{"formula": "a-InGaZnO (In:Ga:Zn = 2:1:3)", "case": "O atom (neighbours Zn at 2.04 Å (which has 5 O), In at 2.07 Å (3 O), In at 2.18 Å (6 O), In at 2.27 Å (6 O); 2.77 Å from the defect) at an O vacancy (charge +1; the missing O was bonded to 1 In and 2 Zn; nearest metals In at 1.4 Å, Zn at 2.5 Å, Zn at 2.8 Å, In at 3.0 Å and Zn at 3.2 Å)", "xc": "HSE06 on r2SCAN geometries", "remark": "a learned potential made the glass; this form is never the stable one in HSE06", "spin-up minus spin-down s-electron count in the atomic PAW sphere [electrons]": 0.006, "p-projected spin density integrated over the atomic PAW sphere [electrons]": 0.077}
{"formula": "non-crystalline In-Zn oxide of metal composition In:Zn = 2:1", "case": "In atom (neighbours O at 2.06, 2.08, 2.10, 2.19 and 2.23 Å; nearest metal Zn at 3.20 Å; 4.65 Å from the defect) at an O vacancy (charge +1; the missing O was bonded to 1 In and 3 Zn; nearest metals Zn at 1.9 Å, Zn at 2.4 Å, In at 2.4 Å, Zn at 2.5 Å and In at 3.3 Å)", "xc": "HSE06 on r2SCAN geometries", "remark": "a learned potential made the glass; this form is never the stable one in HSE06", "spin-up minus spin-down s-electron count in the atomic PAW sphere [electrons]": -0.001, "p-projected spin density integrated over the atomic PAW sphere [electrons]": -0.001, "d component of the site-projected spin magnetisation (PAW sphere) [electrons]": 0.000}
{"formula": "amorphous In-Ga-Zn oxide (In:Ga:Zn = 1:3:2)", "case": "O atom (neighbours Ga at 1.86 Å (which has 3 O), Ga at 1.89 Å (4 O), In at 2.24 Å (5 O); 3.12 Å from the defect) at an O vacancy (charge +1; the missing O was bonded to 1 In, 1 Ga and 1 Zn; nearest metals Ga at 1.7 Å, Zn at 2.0 Å, In at 2.5 Å, Ga at 3.1 Å and In at 3.5 Å)", "xc": "LAK on r2SCAN geometries", "remark": "a learned potential made the glass; this form is never the stable one in HSE06", "spin-up minus spin-down s-electron count in the atomic PAW sphere [electrons]": 0.006, "p-projected spin density integrated over the atomic PAW sphere [electrons]": 0.072}
{"formula": "amorphous InGaZnO4", "case": "H atom (neighbours Zn at 1.85 Å (which has 4 O); nearest O at 2.37 and 2.59 Å) with the most spin in its sphere at interstitial H (charge 0; as H on metal; nearest metals Zn at 1.9 Å, In at 2.7 Å, Ga at 2.9 Å, Ga at 3.2 Å and In at 3.2 Å)", "xc": "LAK on r2SCAN geometries", "remark": "a learned potential made the glass; the structure isn't a minimum in HSE06; this form is never the stable one in HSE06", "spin-up minus spin-down s-electron count in the atomic PAW sphere [electrons]": 0.288}
{"formula": "a-InGaZnO (In:Ga:Zn = 2:1:2)", "case": "O atom (neighbours Ga at 1.85 Å (which has 3 O), Zn at 2.13 Å (5 O), Zn at 2.14 Å (5 O), In at 2.26 Å (5 O); 2.87 Å from the defect) at an O vacancy (charge +1; the missing O was bonded to 2 In, 1 Ga and 1 Zn; nearest metals Ga at 1.8 Å, Zn at 1.9 Å, In at 2.7 Å, In at 2.7 Å and Zn at 3.3 Å)", "xc": "r²SCAN", "remark": "a learned potential made the glass; this form is never the stable one in HSE06", "spin-up minus spin-down s-electron count in the atomic PAW sphere [electrons]": 0.004, "p-projected spin density integrated over the atomic PAW sphere [electrons]": 0.043}
{"formula": "non-crystalline In-Zn oxide of metal composition In:Zn = 1:3", "case": "In atom (neighbours O at 2.12, 2.16, 2.21 and 2.24 Å; nearest metal Zn at 3.02 Å; 1.76 Å from the defect) with the most spin in its sphere at an O vacancy (charge +1; the missing O was bonded to 2 In and 2 Zn; nearest metals In at 1.8 Å, Zn at 2.3 Å, In at 2.6 Å, Zn at 3.2 Å and Zn at 3.3 Å)", "xc": "HSE06 on r2SCAN geometries", "remark": "a learned potential made the glass; it may ionize in a larger cell; this form is never the stable one in HSE06", "spin-up minus spin-down s-electron count in the atomic PAW sphere [electrons]": 0.155, "p-projected spin density integrated over the atomic PAW sphere [electrons]": 0.084, "d component of the site-projected spin magnetisation (PAW sphere) [electrons]": 0.004}
{"formula": "a-InGaZnO (In:Ga:Zn = 1:1:2)", "case": "In atom (neighbours O at 2.08, 2.09, 2.15 and 2.17 Å; nearest metal Zn at 3.35 Å; 2.25 Å from the defect) at an O vacancy (charge +1; the missing O was bonded to 2 In and 2 Zn; nearest metals Zn at 1.7 Å, In at 2.3 Å, In at 2.8 Å, Zn at 3.1 Å and Ga at 3.1 Å)", "xc": "LAK on r2SCAN geometries", "remark": "a learned potential made the glass; it may ionize in a larger cell; this form is never the stable one in HSE06", "spin-up minus spin-down s-electron count in the atomic PAW sphere [electrons]": 0.004, "p-projected spin density integrated over the atomic PAW sphere [electrons]": 0.000, "d component of the site-projected spin magnetisation (PAW sphere) [electrons]": 0.000}
{"formula": "amorphous Ga-Zn oxide (Ga:Zn = 2:1)", "case": "O atom (neighbours Ga at 1.82 Å (which has 3 O), Ga at 1.90 Å (4 O), Ga at 1.96 Å (5 O); 2.89 Å from the defect) at an O vacancy (charge +1; the missing O was bonded to 2 Ga and 1 Zn; nearest metals Ga at 1.9 Å, Zn at 2.0 Å, Ga at 2.2 Å, Ga at 3.2 Å and Ga at 3.5 Å)", "xc": "LAK on r2SCAN geometries", "remark": "a learned potential made the glass; this form is never the stable one in HSE06", "spin-up minus spin-down s-electron count in the atomic PAW sphere [electrons]": 0.008, "p-projected spin density integrated over the atomic PAW sphere [electrons]": 0.077}
{"formula": "amorphous In-Ga oxide (In:Ga = 1:2)", "case": "O atom (neighbours Ga at 1.89 Å (which has 4 O), Ga at 1.95 Å (3 O), In at 2.16 Å (5 O), In at 2.28 Å (7 O); 3.01 Å from the defect) at an O vacancy holding one H (charge 0; as H on metal; the missing O was bonded to 2 Ga; nearest metals Ga at 1.6 Å, Ga at 1.9 Å, Ga at 2.6 Å, In at 3.2 Å and Ga at 3.5 Å)", "xc": "r²SCAN", "remark": "a learned potential made the glass; it may ionize in a larger cell; this form is never the stable one in HSE06", "spin-up minus spin-down s-electron count in the atomic PAW sphere [electrons]": 0.007, "p-projected spin density integrated over the atomic PAW sphere [electrons]": 0.030}
{"formula": "non-crystalline In-Ga oxide of metal composition In:Ga = 2:1", "case": "In atom (neighbours O at 2.11, 2.15, 2.18, 2.20 and 2.21 Å; nearest metal In at 3.13 Å; 2.14 Å from the defect) at an O vacancy (charge +1; the missing O was bonded to 3 In and 1 Ga; nearest metals In at 1.9 Å, In at 2.1 Å, Ga at 2.2 Å, In at 2.7 Å and Ga at 3.3 Å)", "xc": "r²SCAN", "remark": "a learned potential made the glass; this form is never the stable one in HSE06", "spin-up minus spin-down s-electron count in the atomic PAW sphere [electrons]": 0.028, "p-projected spin density integrated over the atomic PAW sphere [electrons]": 0.030, "d component of the site-projected spin magnetisation (PAW sphere) [electrons]": 0.013}
{"formula": "a-InGaZnO (In:Ga:Zn = 4:2:3)", "case": "O atom (neighbours In at 2.19 Å (which has 4 O), In at 2.21 Å (5 O), In at 2.26 Å (6 O), In at 2.35 Å (4 O); 2.92 Å from the defect) at an O vacancy (charge +1; the missing O was bonded to 1 In, 1 Ga and 1 Zn; nearest metals In at 1.5 Å, Zn at 2.1 Å, Zn at 2.8 Å, Ga at 3.2 Å and Ga at 3.4 Å)", "xc": "LAK on r2SCAN geometries", "remark": "a learned potential made the glass; this form is never the stable one in HSE06", "spin-up minus spin-down s-electron count in the atomic PAW sphere [electrons]": 0.008, "p-projected spin density integrated over the atomic PAW sphere [electrons]": 0.056}
{"formula": "a-InGaZnO (In:Ga:Zn = 1:2:1)", "case": "Ga atom (neighbours O at 1.87, 1.87, 1.88 and 1.93 Å; nearest metal Ga at 3.05 Å; 4.06 Å from the defect) at an O vacancy (charge +1; the missing O was bonded to 1 In and 2 Ga; nearest metals Ga at 1.7 Å, In at 2.0 Å, Ga at 2.4 Å, Zn at 2.7 Å and Ga at 3.6 Å)", "xc": "HSE06 on r2SCAN geometries", "remark": "a learned potential made the glass; this form is never the stable one in HSE06", "spin-up minus spin-down s-electron count in the atomic PAW sphere [electrons]": 0.003, "p-projected spin density integrated over the atomic PAW sphere [electrons]": 0.003, "d component of the site-projected spin magnetisation (PAW sphere) [electrons]": 0.001}
{"formula": "non-crystalline Ga-Zn oxide of metal composition Ga:Zn = 1:2", "case": "O atom (neighbours Ga at 1.85 Å (which has 4 O), Ga at 1.90 Å (3 O), Zn at 1.94 Å (5 O); 3.06 Å from the defect) at an O vacancy (charge +1; the missing O was bonded to 1 Ga and 3 Zn; nearest metals Ga at 2.0 Å, Zn at 2.2 Å, Zn at 2.3 Å, Zn at 2.7 Å and Zn at 3.3 Å)", "xc": "r²SCAN", "remark": "a learned potential made the glass; this form is never the stable one in HSE06", "spin-up minus spin-down s-electron count in the atomic PAW sphere [electrons]": 0.007, "p-projected spin density integrated over the atomic PAW sphere [electrons]": 0.045}
{"formula": "a-InGaZnO (In:Ga:Zn = 1:4:1)", "case": "Ga atom (neighbours O at 1.83, 1.84 and 1.86 Å; nearest metal Zn at 2.81 Å; 1.77 Å from the defect) with the most spin in its sphere at an O vacancy (charge +1; the missing O was bonded to 2 Ga and 1 Zn; nearest metals Zn at 1.8 Å, Ga at 1.8 Å, Ga at 2.3 Å, Zn at 3.5 Å and In at 3.6 Å)", "xc": "r²SCAN", "remark": "a learned potential made the glass; this form is never the stable one in HSE06", "spin-up minus spin-down s-electron count in the atomic PAW sphere [electrons]": 0.093, "p-projected spin density integrated over the atomic PAW sphere [electrons]": 0.109, "d component of the site-projected spin magnetisation (PAW sphere) [electrons]": 0.011}
{"formula": "Ga2O3 (amorphous)", "case": "H atom (neighbours Ga at 1.58 Å (which has 3 O); nearest O at 2.79 and 2.94 Å) at an O vacancy holding one H (charge 0; as H on metal; the missing O was bonded to 3 Ga; nearest metals Ga at 1.9 Å, Ga at 2.0 Å, Ga at 2.4 Å, Ga at 3.4 Å and Ga at 3.6 Å)", "xc": "r²SCAN", "remark": "a learned potential made the glass; it may ionize in a larger cell; this form is never the stable one in HSE06", "spin-up minus spin-down s-electron count in the atomic PAW sphere [electrons]": -0.009}
{"formula": "non-crystalline Ga-Zn oxide of metal composition Ga:Zn = 1:1", "case": "Ga atom (neighbours O at 1.78, 1.83 and 1.87 Å; nearest metal Ga at 2.83 Å; 2.29 Å from the defect) at an O vacancy holding one H (charge 0; as H on metal; the missing O was bonded to 2 Ga and 1 Zn; nearest metals Zn at 1.9 Å, Ga at 1.9 Å, Ga at 2.3 Å, Zn at 3.3 Å and Ga at 3.3 Å)", "xc": "HSE06 on r2SCAN geometries", "remark": "a learned potential made the glass; this form is never the stable one in HSE06", "spin-up minus spin-down s-electron count in the atomic PAW sphere [electrons]": 0.030, "p-projected spin density integrated over the atomic PAW sphere [electrons]": 0.069, "d component of the site-projected spin magnetisation (PAW sphere) [electrons]": 0.017}
{"formula": "a-InGaZnO (In:Ga:Zn = 5:1:6)", "case": "In atom (neighbours O at 2.05, 2.11, 2.15, 2.18 and 2.40 Å; nearest metal In at 2.99 Å; 2.79 Å from the defect) at an O vacancy holding two H (charge +1; as two H on metals; the missing O was bonded to 2 In and 1 Ga; nearest metals Ga at 1.7 Å, In at 2.1 Å, Zn at 3.1 Å, In at 3.3 Å and Zn at 3.3 Å)", "xc": "HSE06 on r2SCAN geometries", "remark": "a learned potential made the glass; the structure isn't a minimum in HSE06; this form is never the stable one in HSE06", "spin-up minus spin-down s-electron count in the atomic PAW sphere [electrons]": -0.002, "p-projected spin density integrated over the atomic PAW sphere [electrons]": -0.003, "d component of the site-projected spin magnetisation (PAW sphere) [electrons]": 0.000}
{"formula": "amorphous In-Ga-Zn oxide (In:Ga:Zn = 3:1:2)", "case": "In atom (neighbours O at 2.09, 2.10, 2.13, 2.14 and 2.16 Å; nearest metal Zn at 3.28 Å; 5.2 Å from the defect) at an O vacancy (charge +1; the missing O was bonded to 1 In, 1 Ga and 2 Zn; nearest metals Ga at 2.0 Å, Zn at 2.1 Å, Zn at 2.3 Å, In at 2.6 Å and Ga at 3.3 Å)", "xc": "LAK on r2SCAN geometries", "remark": "a learned potential made the glass; this form is never the stable one in HSE06", "spin-up minus spin-down s-electron count in the atomic PAW sphere [electrons]": 0.002, "p-projected spin density integrated over the atomic PAW sphere [electrons]": 0.001, "d component of the site-projected spin magnetisation (PAW sphere) [electrons]": 0.001}
{"formula": "a-InGaZnO (In:Ga:Zn = 3:1:1)", "case": "O atom (neighbours Ga at 1.85 Å (which has 5 O), Zn at 2.06 Å (5 O), In at 2.11 Å (4 O), In at 2.20 Å (6 O); 3.52 Å from the defect) at an O vacancy holding one H (charge 0; as H on metal; the missing O was bonded to 3 In; nearest metals In at 2.0 Å, In at 2.1 Å, In at 2.1 Å, Ga at 3.5 Å and In at 3.8 Å)", "xc": "HSE06 on r2SCAN geometries", "remark": "a learned potential made the glass; it may ionize in a larger cell; this form is never the stable one in HSE06", "spin-up minus spin-down s-electron count in the atomic PAW sphere [electrons]": 0.012, "p-projected spin density integrated over the atomic PAW sphere [electrons]": 0.079}
{"formula": "a-InGaZnO (In:Ga:Zn = 1:3:6)", "case": "Ga atom (neighbours O at 1.85, 1.86 and 1.90 Å; nearest metal Zn at 3.08 Å; 2.06 Å from the defect) with the most spin in its sphere at an O vacancy (charge +1; the missing O was bonded to 1 In, 1 Ga and 1 Zn; nearest metals Ga at 2.1 Å, In at 2.1 Å, Zn at 2.5 Å, Zn at 3.2 Å and Ga at 3.4 Å)", "xc": "LAK on r2SCAN geometries", "remark": "a learned potential made the glass; this form is never the stable one in HSE06", "spin-up minus spin-down s-electron count in the atomic PAW sphere [electrons]": 0.132, "p-projected spin density integrated over the atomic PAW sphere [electrons]": 0.104, "d component of the site-projected spin magnetisation (PAW sphere) [electrons]": -0.001}
{"formula": "non-crystalline Ga-Zn oxide of metal composition Ga:Zn = 5:1", "case": "O atom (neighbours Ga at 1.84 Å (which has 3 O), Ga at 1.87 Å (4 O), Zn at 2.20 Å (5 O), Zn at 2.23 Å (5 O); 2.95 Å from the defect) at an O vacancy (charge +1; the missing O was bonded to 3 Ga; nearest metals Ga at 1.7 Å, Ga at 1.9 Å, Ga at 2.1 Å, Ga at 2.8 Å and Zn at 3.1 Å)", "xc": "r²SCAN", "remark": "a learned potential made the glass; this form is never the stable one in HSE06", "spin-up minus spin-down s-electron count in the atomic PAW sphere [electrons]": 0.004, "p-projected spin density integrated over the atomic PAW sphere [electrons]": 0.056}
{"formula": "non-crystalline In-Zn oxide of metal composition In:Zn = 5:1", "case": "In atom (neighbours O at 2.07, 2.11, 2.11, 2.18, 2.40 and 2.44 Å; nearest metal In at 3.12 Å; 4.98 Å from the defect) at an O vacancy holding one H (charge 0; as H on metal; the missing O was bonded to 3 In and 1 Zn; nearest metals Zn at 2.1 Å, In at 2.1 Å, In at 2.2 Å, In at 2.4 Å and In at 3.4 Å)", "xc": "LAK on r2SCAN geometries", "remark": "a learned potential made the glass; it may ionize in a larger cell; this form is never the stable one in HSE06", "spin-up minus spin-down s-electron count in the atomic PAW sphere [electrons]": 0.002, "p-projected spin density integrated over the atomic PAW sphere [electrons]": 0.001, "d component of the site-projected spin magnetisation (PAW sphere) [electrons]": 0.000}